1. Bi2Te2Se in R3m, -1.6% uniaxial strain along [1-100]: PBE+D3(BJ) electron effective mass m* 0.10 m0
2. Pb2ZrSnO6 in P4mm: DFT (LDA) electron effective mass m* 0.35 m0
3. Cs6OCl4 in R-3c, -1% uniaxial strain along [0001]: DFT (r2SCAN) electron effective mass m* 0.42 m0
4. RbLaF4 in R-3m, -0.8% biaxial strain in the (0001) plane: DFT (LDA) (remark: doubtful) electron effective mass m* 8.63 m0